Simulation summary

Within M06-2X, trigonal MgHg₂Zn₅Te₈ (space group P3m1) is found to have a calculated band-gap energy of 3.71 eV.
Within HSE, Mg6Hf2ZrIn3 (space group C2/m) (at 8 GPa) is found to have a calculated band-gap energy of 0.00 eV.
SrAlLaIn (space group P4mm) was studied in PET-MAD-S 1.6 (machine-learned potential) (remark: without LO-TO splitting), where its highest-frequency Γ mode without LO–TO splitting equals 175 cm⁻¹.
Within r²SCAN, tetragonal In₄AlSb₅ (space group I4̄) is found to have a cell volume per atom of 33.9 Å³ per atom.
tetragonal Nb₂VZn (space group P4/mmm) was studied in rSCAN (remark: doubtful: it includes the strain energy of another functional's geometry), where its E_form equals -0.03 eV per atom.
GaAl4As4Sb (space group I-4m2) was studied in PET-OMat-S (machine-learned potential), where its C44 equals 46.15 GPa, its Poisson's ratio (Voigt–Reuss–Hill average) equals 0.254, its theoretical Vickers hardness (Hv, empirical model) equals 5.464 GPa, its vL (polycrystal) equals 5.236 km/s, its vt (polycrystal) equals 3.007 km/s and its Debye temperature from elastic constants equals 340.7 K.
Within GGA-PBEsol, hexagonal LaAuSi (space group P6₃mc) is found to have an E_form of -0.88 eV per atom.
cubic NiSnGe (space group F4̄3m) was studied in DFT-LDA, where its cell volume per atom equals 17.0 Å³ per atom.
tetragonal ZrWCoSi₂ (space group I4̄m2) was studied in BEEF-vdW, where its cell volume per atom equals 15.4 Å³ per atom.
Within HSE, Ca2MnO3 (space group Immm) is found to have a magnetization M of 0.54 Bohr magnetons per atom.
Within GGA-PBEsol, CsRb5C2O6F2 (space group Pm) is found to have a calculated band-gap energy of 3.45 eV.
orthorhombic VMoN (space group Imma) was studied in r2SCAN+SOC, where its electronic DOS in a window of about ±0.2 eV centered on the Fermi energy equals 0.459 states/eV per atom.
hexagonal BaAl₂Sn₃ (space group P6/mmm) was studied in SevenNet-0 (machine-learned potential), where its VRH shear modulus G equals 9.82 GPa, its modulus of elasticity (Hill average) equals 27.47 GPa, its C11 equals 57.55 GPa, its C12 equals 36.48 GPa, its C13 equals 36.92 GPa and its C33 equals 75.79 GPa.
orthorhombic Sr₂BeP₂ (space group Cmc2₁) was studied in HSE12s, where its cell volume per atom equals 24.6 Å³ per atom.
RuCu2Al3 (space group P-3m1) was studied in HSE03+SOC, where its calculated band-gap energy equals 0.00 eV.
Within DD-r2SCANH, rhombohedral LuH₂I (space group R3̄m) is found to have a calculated direct band gap of 3.296 eV.